Calculated properties

r2SCAN + spin-orbit coupling predicts that Ga1 Ru3 V2 in P4/mmm, no. 123 has a V orbital magnetic moment (spin quantization axis along c) of 0.002 μ_B and a V orbital moment for magnetization along the a axis of -0.002 μ_B.
r2SCAN predicts that Y2GaP in Cmcm has an interband contribution to ε_2 at 3 eV of 10 and an interband contribution to ε_2 at 5 eV of 8.0.
r2SCAN predicts that Pa3Pd2Si4 in C2/m has a N(E_F) of 0.86 per eV per atom.
r2SCAN gives Li15Ge4 in I-43d a formation energy from the elements of -0.4 eV/atom.
r2SCAN predicts that Y2AuSn in P21/m has a N(E_F) of 0.77 per eV per atom.
r2SCAN gives Ag1 O5 Se1 Ta1 in Pbcm, no. 57 a Pugh's ratio B/G of 2.28, a longitudinal speed of sound of 4.56 km s⁻¹, a shear sound velocity of 2.40 km s⁻¹, an average sound velocity of 2.68 km s⁻¹, a Debye characteristic temperature of 329 K and a κ_L,min of 0.88 W/mK.
r2SCAN gives spinel CuIr2S4 a mean Bader charge on copper atoms of 0.58 e, a mean Bader charge on iridium atoms of 0.63 e and a mean Bader charge on sulfur atoms of -0.46 e.
r2SCAN gives Ta3 V2 W3 in Immm, no. 71 an incompressibility of 225 GPa.
r2SCAN predicts that TaRh3Zn2 in P4/mmm has a magnitude of the Zn quadrupole coupling constant of 1.01 MHz and a highest zero-field quadrupole resonance frequency of the Zn nuclei of 0.303 MHz.
r2SCAN predicts that MgZn2Rh3O8 in R-3m has a relative change in magnetic moment per unit volumetric strain, (dM/M)/(dV/V) of 0.60 and a bulk modulus (K) of 185 GPa.
r2SCAN shifted to the HSE06 gap + spin-orbit coupling predicts that Pb2 Rb2 Se1 Te2 in C2/m, no. 12 has a long-wavelength refractive index of 2.91, an electronic contribution to the dielectric constant of 8.45, an index of refraction at 589 nm of 2.79, a birefringence in the long-wavelength limit of 0.743, a Δn(589 nm) of 0.476 and an energy at which direct absorption first reaches 1 per micrometre of 0.98 eV.
r2SCAN gives La1 Ni1 Pd1 Zn1 in R3m, no. 160 a main component V_zz of the EFG tensor at Zn of 7.85 ×10²¹ V/m², an asymmetry parameter η of the Zn EFG tensor of 0.00, a magnitude of the Zn quadrupole coupling constant of 23.1 MHz and a highest zero-field quadrupole resonance frequency of the Zn nuclei of 6.94 MHz.
r2SCAN gives Ga5 Mg1 Ni1 in P4/mmm, no. 123 an elastic shear modulus of 19.8 GPa, a Young's modulus (Y) of 55.0 GPa, a transverse contraction ratio of 0.39, a mass per unit volume of 6.31 g/cm^3, a bulk modulus (K) of 79.9 GPa and a universal elastic anisotropy index of 1.3.
r2SCAN gives Au4 Ba1 In2 in I4/mmm, no. 139 a mean Bader atomic volume of barium of 23.6 Å3, a mean Bader atomic volume of gold of 23.9 Å3 and a mean Bader atomic volume of indium of 19.0 Å3.
r2SCAN gives Ca4Y3S8 in C2/m an elastic shear modulus of 45.2 GPa, a Young's modulus (Y) of 111 GPa, a transverse contraction ratio of 0.23, a mass per unit volume of 3.24 g/cm^3, a bulk modulus (K) of 67.6 GPa and a universal elastic anisotropy index of 0.50.
r2SCAN+rVV10 predicts that Ca1 Co1 Sn1 in P4/nmm, no. 129 has an incompressibility of 55 GPa.